Computed values

Q: What does DFT-r2SCAN give for a Sb dopant on an Al site (SbAl) in AlN?
A: The Sb site-projected magnetic moment inside the PAW augmentation sphere, defect charge -1 is 0.20 μB.